DFT results

monoclinic PdCuZn6 [C2/m]
functional: r²SCAN
real relative permittivity (n² − k²) at 633 nm: -14
ε″(633 nm): 19

cubic Sc4IrAl12 [Im-3m]
functional: r²SCAN
real relative permittivity (n² − k²) at 633 nm: 1.8
ε″(633 nm): 27

orthorhombic ScNiGe3 [Cmmm]
functional: r²SCAN
real relative permittivity (n² − k²) at 633 nm: 2.1
ε″(633 nm): 27

monoclinic Ti2Pd8Zn [C2/m]
functional: r²SCAN
real relative permittivity (n² − k²) at 633 nm: 0.62
ε″(633 nm): 28

hexagonal BiSc4N3 [P63/mmc]
functional: r²SCAN
real relative permittivity (n² − k²) at 633 nm: -4.5
ε″(633 nm): 5.8

Mg8Pt2Zn [Immm]
functional: r²SCAN
real relative permittivity (n² − k²) at 633 nm: -11
ε″(633 nm): 17

orthorhombic Sr2MgAu2 [Immm]
functional: r²SCAN
real relative permittivity (n² − k²) at 633 nm: -9.9
ε″(633 nm): 6.8

triclinic Ir4PdB4 [P-1]
functional: r²SCAN
real relative permittivity (n² − k²) at 633 nm: 6.1
ε″(633 nm): 17